Formula & Symmetry & System & Method & Remark & Result \\
\hline
monoclinic hafnium oxide & P2_1/c & pair made of S incorporated on the O sublattice and Ti incorporated on the Hf sublattice, charge -2, spin 1, on the O site with 3 Hf at a mean 2.08 Å, about C1 symmetry, nucleus: Hf with 6 O at 2.02 to 2.29 Å and 1 S at 2.51 Å, 3.46 Å from the atom with the most spin & PBEsol on HSE06 geometries & - & Voronoi spin population of the atom 0.016 electrons \\
4H-SiC & P63mc & Ti on Si's site next to interstitial C, 4H polytype, charge +1, spin 1/2, on the quasi-cubic site of Si, about Cs symmetry, nucleus: Si with 4 C at 1.78 to 1.86 Å, 2.79 Å from the atom with the most spin & r²SCAN on HSE06 geometries & this charge is never the stable one & Voronoi spin population of the atom 0.047 electrons \\
silicon-I & - & Co interstitial, charge 0, spin 1/2, about D3d symmetry, nucleus: Co with 6 Si at 2.33 Å, part of the defect and with the most spin & DD-PBE0 on HSE06 geometries & not HSE06's ground state & Voronoi spin population of the atom 1.101 electrons \\
diamond-cubic Ge & Fd-3m & C on Ge's site next to a vacancy of Ge, at the measured lattice, charge -3, spin 1/2, about Cs symmetry, nucleus: Ge with 4 Ge at 2.45 to 2.46 Å, 5.8 Å from the atom with the most spin, mean of 2 alike & PBEsol on HSE06 geometries & - & Voronoi spin population of the atom 0.014 electrons \\
tetragonal hafnium silicate & I4_1/amd & Co incorporated on the Hf sublattice, charge -1, spin 2, about C2v symmetry, nucleus: Si with 4 O at 1.63 to 1.64 Å, 3.61 Å from the atom with the most spin, mean of 2 alike & DD-PBE0 on HSE06 geometries & - & Voronoi spin population of the atom 0.006 electrons \\
alpha-quartz silica & - & pair made of Al incorporated on the Si sublattice and Sn incorporated on the Si sublattice, charge 0, spin 1/2, about C1 symmetry, nucleus: Si with 4 O at 1.60 to 1.62 Å, 4.62 Å from the atom with the most spin & HSE06 & HSE06, which gave the structure, may spread the hole too far & Voronoi spin population of the atom 0.000 electrons \\
HZO & Pc & pair made of La incorporated on the Hf sublattice and a H interstitial, polar orthorhombic phase, Hf and Zr in alternate (001) planes, charge -1, spin 1/2, about C1 symmetry, nucleus: Zr with 7 O at 2.07 to 2.30 Å, with the most spin & HSE06 & this charge is never the stable one & Voronoi spin population of the atom 0.315 electrons; PAW-sphere s spin population of the atom 0.029 electrons; p-orbital spin population in the atom's PAW sphere 0.004 electrons; N_d↑ − N_d↓ in the atom's PAW sphere 0.235 electrons; f component of the site's PAW-sphere spin magnetisation 0.001 electrons \\
sapphire (alumina) & - & Pt incorporated on the Al sublattice, charge 0, spin 1/2, about C1 symmetry, nucleus: Pt with 6 O at 2.00 to 2.19 Å, part of the defect and with the most spin & DD-PBE0 on HSE06 geometries & - & Voronoi spin population of the atom 0.633 electrons \\
rutile tin dioxide & - & pair made of In incorporated on the Sn sublattice and In incorporated on the Sn sublattice, charge -1, spin 1/2, about Cs symmetry, nucleus: Sn with 6 O at 2.04 to 2.07 Å, 4.89 Å from the atom with the most spin, mean of 2 alike & DD-PBE0 on HSE06 geometries & - & Voronoi spin population of the atom 0.000 electrons \\
A-type lanthanum oxide & - & Sc incorporated on the La sublattice, charge -1, spin 1/2, about Cs symmetry, nucleus: La with 7 O at 2.33 to 2.77 Å, 6.73 Å from the atom with the most spin, mean of 2 alike & r²SCAN on HSE06 geometries & the cell is far too small for this state & Voronoi spin population of the atom 0.006 electrons \\
monoclinic zirconia & - & Pt incorporated on the Zr sublattice, charge -3, spin 1/2, about C1 symmetry, nucleus: Zr with 7 O at 2.08 to 2.31 Å and 1 Pt at 2.79 Å, 2.79 Å from the atom with the most spin & DD-PBE0 on HSE06 geometries & this charge is never the stable one & Voronoi spin population of the atom 0.007 electrons \\
wurtzite gallium nitride & P6_3mc & Mn incorporated on the Ga sublattice, charge +1, spin 3/2, about Cs symmetry, nucleus: Mn with 4 N at 1.87 to 1.91 Å, part of the defect and with the most spin & PBEsol on HSE06 geometries & - & Voronoi spin population of the atom 2.699 electrons \\